PrIr4B4 (No. 86) / r2SCAN meta-GGA / plasma frequency: 2.41 eV / root mean square (RMS) electron velocity on the Fermi surface: 3.33 ×10⁵ m/s / interconnect figure of merit ρλ: 30.5 ×10⁻¹⁶ Ω m² / lowest plasma frequency ω$_{p}$: 1.67 eV / maximum Drude plasma frequency: 3.44 eV / ρλ along the most favorable axis: 16.7 ×10⁻¹⁶ Ω m²
Rh$_{3}$PdB$_{2}$ (Pm) / r2SCAN meta-GGA / density of states at the Fermi energy: 0.71 per eV per atom
C6H6Cl2CuN4 (P-1) / r2SCAN+rVV10 / hole eff. mass (5° from c): 4.2 mₑ / hole effective mass m$_{h}$* at 13° from the b* axis: 18 mₑ
CrCoNiRh (Pmmm) / r2SCAN meta-GGA / C$_{abs}$/V of a small sphere in water (400–700 nm): 7.8 μm²/μm³ / C$_{abs}$/V of a small sphere in water (700–1350 nm): 2.9 μm²/μm³
Ir$_{3}$Al$_{4}$ (R$\bar{3}$m) / r2SCAN meta-GGA / atomic volume: 14.8 Å³/atom
LiVIrGa (F$\bar{4}$3m) / r2SCAN shifted to the HSE06 gap / direct absorption coefficient at 589 nm: 89 per μm / maximum theoretical PV efficiency for a 0.5-micrometer-thick absorber (direct absorption only): 26.9 %
NiIr$_{3}$Sb$_{8}$ (P2/m) / r2SCAN meta-GGA / plasma frequency: 3.61 eV / root mean square (RMS) electron velocity on the Fermi surface: 6.07 ×10⁵ m/s / interconnect figure of merit ρλ: 23.8 ×10⁻¹⁶ Ω m² / lowest plasma frequency ω$_{p}$: 2.50 eV / maximum Drude plasma frequency: 4.55 eV / ρλ along the most favorable axis: 14.9 ×10⁻¹⁶ Ω m²
Nb2CuGa (P4/mmm) / r2SCAN meta-GGA / interband ε$_{2}$ averaged over 800–2500 nm: 33